Computed values

amorphous Al2O3 surface with an OH density of 7.2 nm⁻², reaction O-H* + Mo(PhEt)2 → O-Mo(PhEt)(PhEt·H)* (Mo(PhEt)2 = bis(ethylbenzene)molybdenum) at a full inhibitor layer of ethanol (bound by EtOH + OH* → C2H5O* + H2O; 5.4 per nm²), less one molecule per cell,, 1.11 nm² cell / HSE06-D3(BJ)//r²SCAN+rVV10 (remark: not checked against measurements; a spectator ligand has slipped on or left its metal; an unconfirmed saddle; one patch of a glass that a learned potential made; the slab has a lower form) / ETS relative to the separated reactants: 1.85 eV / shift of the transition-state energy by the inhibitor, inhibited less uninhibited surface, each at its best site: 1.49 eV
clean Ru(0001) surface, reaction Ru(tmm)(CO)3 → Ru(tmm)(CO)2* + CO* (Ru(tmm)(CO)3 = tricarbonyl(trimethylenemethane)ruthenium) at a full inhibitor layer of 1,2,4-triazole (bound by triazole → C2H3N3*; 3.8 per nm²), 1.57 nm² cell / r²SCAN+rVV10 (remark: not checked against measurements; an unconfirmed saddle; the inhibitors move aside, over an unknown barrier) / ETS relative to the separated reactants: 0.07 eV / activation barrier from the adsorbed state: 0.81 eV / shift of the transition-state energy by the inhibitor, inhibited less uninhibited surface, each at its best site: 4.01 eV
clean W(110) surface, reaction Ru(EtCp)2 → Ru(EtCp)* + EtCp* (Ru(EtCp)2 = bis(ethylcyclopentadienyl)ruthenium) at a full inhibitor layer of butanethiol (bound by BuSH → C4H9* + S* + ½ H2; 2.7 per nm²), 1.48 nm² cell / rev-vdW-DF2//r²SCAN+rVV10 (remark: not checked against measurements; a structure isn't fully relaxed; from a constrained structure, not a true saddle; the inhibitors move aside, over an unknown barrier) / ETS relative to the separated reactants: 3.38 eV / activation barrier from the adsorbed state: 4.20 eV / shift of the transition-state energy by the inhibitor, inhibited less uninhibited surface, each at its best site: 6.27 eV
SiO2(0001) (α-quartz, 9.7 geminal SiOH/nm²), etch step (*O)2SiF2 + HCl(g) + H2O(g) → (*O)SiClF2 + *OH + H2O(g) (HCl breaking the Si-O back bond, with H2O as the proton's relay), 1.44 nm² cell / HSE06-D3(BJ)//r²SCAN+rVV10 with a CCSD(T) cluster correction (remark: r2SCAN+rVV10 missed its lab check on barriers; a higher saddle may lie on the way; the saddle covers only a later part of the step) / TS energy relative to isolated reactants: 0.85 eV
amorphous Si3N4 surface with 4.3 NH2 nm⁻² and 4.3 NH nm⁻², reaction [C5H7O2]* + Ru(EtCp)2 → EtCp* + [C5H7O2]Ru(EtCp) (Ru(EtCp)2 = bis(ethylcyclopentadienyl)ruthenium) at a full inhibitor layer of acetylacetone (enol) (bound by Hacac + NH2* → C5H7O2* + NH3; 3.4 per nm²), less one molecule per cell,, 1.16 nm² cell / r²SCAN+rVV10 (remark: not checked against measurements; from a constrained structure, not a true saddle; its edge-sharing tetrahedra may be unusually reactive; one patch of a glass that a learned potential made; the slab has a lower form) / ETS relative to the separated reactants: 5.78 eV / activation barrier from the adsorbed state: 6.62 eV
amorphous HfO2 surface with an OH density of 6.7 nm⁻², reaction O-[C3H9Si]* + Hf(NMe2)4 → O-Hf(NMe2)3* + [C3H9Si]NMe2 (Hf(NMe2)4 = tetrakis(dimethylamido)hafnium) at a full inhibitor layer of (diethylamino)trimethylsilane (bound by SiMe3(NEt2) + H* → SiC3H9* + C4H11N; 2.5 per nm²), less one molecule per cell,, 1.19 nm² cell / rev-vdW-DF2//r²SCAN+rVV10 (remark: not checked against measurements; an unconfirmed saddle; one patch of a glass that a learned potential made; other bonds change too) / ETS relative to the separated reactants: 0.47 eV / activation barrier from the adsorbed state: 1.38 eV